First-principles data

r2SCAN-D4//ωB97X-D3(BJ) gives the gas-phase dissociation BCl3(AsH3) → BCl3 + AsH3 (remark: not checked against measurements) a bond dissociation energy (BDE) at 0 K of -0.06 eV.
ωB97M-V//ωB97X-D3(BJ) gives the gas-phase dissociation ReMe → Re + CH3 (remark: not checked against measurements) a bond dissociation energy (BDE) at 0 K of 2.04 eV.
B2GP-PLYP-D3(BJ)//ωB97X-D3(BJ) gives the gas-phase dissociation Al(iPr) → Al + iPr (remark: not checked against measurements) a bond dissociation energy (BDE) at 0 K of 2.52 eV.
r2SCAN-D4//ωB97X-D3(BJ) gives the gas-phase dissociation Mg(OH)(OiPr) → Mg(OH) + OiPr (remark: not checked against measurements) a bond dissociation energy (BDE) at 0 K of 3.84 eV.
B2GP-PLYP-D3(BJ)//ωB97X-D3(BJ) gives cleavage of the CHF₂O–CF₃ bond in gas-phase CF₃OCHF₂ (parent molecule: difluoromethyl trifluoromethyl ether) (remark: not checked against measurements) a bond dissociation energy (BDE) at 0 K of 4.35 eV.
PBE0-D3(BJ)//ωB97X-D3(BJ) predicts that the gas-phase dissociation GeMe3Et → GeMe2Et + CH3 (remark: not checked against measurements) has a bond dissociation energy (BDE) at 0 K of 3.34 eV.
r2SCAN-D4//ωB97X-D3(BJ) predicts that Cl atom loss from gaseous SiCl<sub>3</sub>(NCO) to form SiCl<sub>2</sub>(NCO) (remark: not checked against measurements) has a bond dissociation energy (BDE) at 0 K of 4.61 eV.
r2SCAN-D4//ωB97X-D3(BJ) predicts that the dissociation of gaseous ZnCl(NC<sub>4</sub>H<sub>8</sub>) into ZnCl and NC<sub>4</sub>H<sub>8</sub> (ligand: pyrrolidino) (remark: not checked against measurements) has a bond dissociation energy (BDE) at 0 K of 2.57 eV.
r2SCAN-D4//ωB97X-D3(BJ) gives F atom loss from gaseous SiHFClBr to form SiHClBr (remark: not checked against measurements) a bond dissociation energy (BDE) at 0 K of 6.40 eV.
B2GP-PLYP-D3(BJ)//ωB97X-D3(BJ) predicts that Cl atom loss from gaseous HfOCl to form HfO (remark: not checked against measurements) has a bond dissociation energy (BDE) at 0 K of 4.26 eV.
r2SCAN-D4//ωB97X-D3(BJ) gives the gas-phase dissociation CrOCl2 → CrCl2 + O (remark: not checked against measurements) a bond dissociation energy (BDE) at 0 K of 5.25 eV.
CCSD(T)//ωB97X-D3(BJ) gives F atom loss from gaseous HfHF to form HfH (remark: not checked against measurements) a bond dissociation energy (BDE) at 0 K of 6.77 eV.
PBE0-D3(BJ)//ωB97X-D3(BJ) gives the gas-phase dissociation GeF2(OH) → GeF(OH) + F (remark: not checked against measurements) a bond dissociation energy (BDE) at 0 K of 2.94 eV.
ωB97M-V//ωB97X-D3(BJ) predicts that the gas-phase dissociation WH5 → WH4 + H (remark: not checked against measurements) has a bond dissociation energy (BDE) at 0 K of 2.28 eV.
ωB97M-V//ωB97X-D3(BJ) predicts that the gas-phase dissociation TiOI → TiI + O (remark: not checked against measurements; unsure, as CCSD(T) disagrees) has a bond dissociation energy (BDE) at 0 K of 6.95 eV.
B2GP-PLYP-D3(BJ)//ωB97X-D3(BJ) predicts that Cl atom loss from gaseous YCl<sub>2</sub>(NCO) to form YCl(NCO) (remark: not checked against measurements) has a bond dissociation energy (BDE) at 0 K of 5.24 eV.
B2GP-PLYP-D3(BJ)//ωB97X-D3(BJ) gives the gas-phase dissociation Mo(CO)5(PF3) → Mo(CO)5 + PF3 (remark: not checked against measurements) a bond dissociation energy (BDE) at 0 K of 1.78 eV.
CCSD(T)//ωB97X-D3(BJ) gives the gas-phase dissociation GeMe(NH2)2 → GeMe(NH2) + NH2 (remark: not checked against measurements) a bond dissociation energy (BDE) at 0 K of 1.87 eV.
r2SCAN-D4//ωB97X-D3(BJ) predicts that cleavage of the Mo(CO)₄–H₂O bond in gas-phase Mo(CO)₄(OH₂) (remark: not checked against measurements) has a bond dissociation energy (BDE) at 0 K of 0.95 eV.
PBE0-D3(BJ)//ωB97X-D3(BJ) predicts that the dissociation of gaseous SnO(OH)<sub>2</sub> into SnO(OH) and OH (remark: not checked against measurements) has a bond dissociation energy (BDE) at 0 K of 2.78 eV.
CCSD(T)//ωB97X-D3(BJ) gives the dissociation of gaseous GeH<sub>2</sub>(CF<sub>3</sub>) into GeH<sub>2</sub> and CF<sub>3</sub> (remark: not checked against measurements) a bond dissociation energy (BDE) at 0 K of 2.09 eV.
r2SCAN-D4//ωB97X-D3(BJ) gives F atom loss from gaseous C<sub>2</sub>HF to form C<sub>2</sub>H (parent molecule: fluoroacetylene) (remark: not checked against measurements) a bond dissociation energy (BDE) at 0 K of 5.54 eV.
ωB97M-V//ωB97X-D3(BJ) predicts that the gas-phase dissociation GeCl(NH2)3 → GeCl(NH2)2 + NH2 (remark: not checked against measurements) has a bond dissociation energy (BDE) at 0 K of 3.69 eV.
r2SCAN-D4//ωB97X-D3(BJ) gives H atom loss from gaseous CHFBr to form CFBr (remark: not checked against measurements) a bond dissociation energy (BDE) at 0 K of 3.39 eV.
ωB97M-V//ωB97X-D3(BJ) gives the gas-phase dissociation CF3COMe → CH3C(O)CF2 + F (parent molecule: 1,1,1-trifluoroacetone) (remark: not checked against measurements) a bond dissociation energy (BDE) at 0 K of 4.93 eV.
CCSD(T)//ωB97X-D3(BJ) predicts that the gas-phase dissociation SiH2(py) → SiH2 + pyridine (py: pyridine) (remark: not checked against measurements) has a bond dissociation energy (BDE) at 0 K of 1.28 eV.
r2SCAN-D4//ωB97X-D3(BJ) predicts that H atom loss from gaseous SiHFCl to form SiFCl (remark: not checked against measurements) has a bond dissociation energy (BDE) at 0 K of 2.11 eV.
CCSD(T)//ωB97X-D3(BJ) predicts that Cl atom loss from gaseous AlCl(PH₃) to form Al(PH₃) (remark: not checked against measurements) has a bond dissociation energy (BDE) at 0 K of 4.98 eV.
CCSD(T)//ωB97X-D3(BJ) predicts that the gas-phase dissociation SiMe3Br → SiMe3 + Br (remark: not checked against measurements) has a bond dissociation energy (BDE) at 0 K of 4.30 eV.
ωB97M-V//ωB97X-D3(BJ) gives the gas-phase dissociation TaHCl4 → TaHCl3 + Cl (remark: not checked against measurements) a bond dissociation energy (BDE) at 0 K of 3.87 eV.
ωB97M-V//ωB97X-D3(BJ) gives the gas-phase dissociation FeCl(CO)3 → FeCl(CO)2 + CO (remark: not checked against measurements; a ground state's spin is unsure) a bond dissociation energy (BDE) at 0 K of 0.50 eV.
r2SCAN-D4//ωB97X-D3(BJ) predicts that F atom loss from gaseous ReF<sub>3</sub> to form ReF<sub>2</sub> (remark: not checked against measurements) has a bond dissociation energy (BDE) at 0 K of 4.90 eV.